Within transition-state theory on r²SCAN+rVV10, the reaction W(CO)6 → W(CO)5* + CO* at a full inhibitor layer of aniline (bound by aniline → C6H6N* + ½ H2; 4.5 per nm²) on clean TiN (100) facet (10 Pa gas pressure, 1.78 nm² cell) (remark: not checked against measurements; an unconfirmed saddle; with estimated vibrations) is found to have a log10 of the reverse rate constant in s⁻¹ at 250 °C of 2.2.

Within transition-state theory on r²SCAN+rVV10, the reaction C3H4F3S* → C3H4F3* + S* at a full inhibitor layer of CF3C2H4SH (bound by CF3C2H4SH → C3H4SF3* + ½ H2; 6.1 per nm²) on clean (111) surface of copper (simulation cell cross-section 1.48 nm²) (remark: this method missed its lab check on layers' densities and losses; a structure isn't fully relaxed; the products may lie far above their lowest places; with estimated vibrations) is found to have a log10 of the reverse rate constant in s⁻¹ at 250 °C of 11.1.

The reaction Ru(tmm)(CO)3 → C7H5O3Ru* + H* (by C-H scission; Ru(tmm)(CO)3 = tricarbonyl(trimethylenemethane)ruthenium) at a full inhibitor layer of acetic acid (bound by AcOH → C2H3O* + O* + ½ H2; 3.9 per nm²), less one molecule per cell, on clean (110) surface of molybdenum (10 Pa gas pressure, 1.54 nm² cell) was studied in transition-state theory on rev-vdW-DF2//r²SCAN+rVV10 (remark: not checked against measurements; no path to this product was searched; with estimated vibrations), where its log10 of the reverse rate constant in s⁻¹ at 250 °C equals 2.8.

Within transition-state theory on optB88-vdW//r²SCAN+rVV10, the reaction C3H7O* + H2O → iPrOH + OH* at a full inhibitor layer of isopropanol (bound by iPrOH → C3H7O* + ½ H2; 4.0 per nm²) on bare W(110) (1.48 nm² cell, gas at 10 Pa) (remark: r2SCAN+rVV10 missed its lab check on layers' densities and losses; the top comes before the co-reactant splits) is found to have a log10 of the reverse rate constant in s⁻¹ at 250 °C of 11.1 and a log10 γ (γ = reaction probability per collision) at 250 °C of -5.0.

The reaction O-H* + MoO2Cl2 → O-MoO2Cl* + HCl at a full inhibitor layer of 3-hexyne (bound by hexyne + H* → C6H11*; 2.5 per nm²), less one molecule per cell, on a-HfO2 (6.7 OH/nm²) (10 Pa gas pressure, 1.19 nm² cell) was studied in transition-state theory on HSE06-D3(BJ)//r²SCAN+rVV10 (remark: not checked against measurements; from a constrained structure, not a true saddle; one patch of a glass that a learned potential made; with estimated vibrations), where its log10 of the reverse rate constant in s⁻¹ at 400 °C equals 11.4 and its log10 γ (γ = reaction probability per collision) at 400 °C equals 0.0.

The reaction Ru(tmm)(CO)3 → C7H5O3Ru* + H* (by C-H scission; Ru(tmm)(CO)3 = tricarbonyl(trimethylenemethane)ruthenium) at a full inhibitor layer of p-toluidine (bound by toluidine → C7H8N* + ½ H2; 1.9 per nm²) on clean (0001) surface of ruthenium (10 Pa gas pressure, 1.57 nm² cell) was studied in transition-state theory on rev-vdW-DF2//r²SCAN+rVV10 (remark: not checked against measurements; no path to this product was searched; the inhibitors move aside, over an unknown barrier; with estimated vibrations), where its log10 of the reverse rate constant in s⁻¹ at 250 °C equals -12.3.